Simulation summary

Formula; Symmetry; System; Functional; Remark; Result
Zr-Ru-Bi compound Zr6RuBi2; No. 157; neutral Bi-site vacancy, 27-atom cell, from the pure elements; vdW-DF2; doubtful: it includes the strain energy of another functional's geometry; energy of formation 1.95 eV
vanadium nickel germanide (VNiGe); No. 11; (100) surface plane, 10.9 Å film; PET-OMat-S (machine-learned potential); -; surface energy γ 1.62 J/m²
InGaO3 II; -; substitutional Te impurity at the Ga site, 12.5% Te; GGA-PBEsol; doubtful: the cell isn't fully relaxed; "total spin moment ms of the cell 0.000 Bohr magnetons; largest atomic spin magnetic moment 0.000 Bohr magnetons"
magnesium gold nitride (Mg3AuN); No. 221; substitutional O impurity at the N site, 1 in 8; DFT-LDA; doubtful: it includes the strain energy of another functional's geometry; substitution energy E_sub -2.93 eV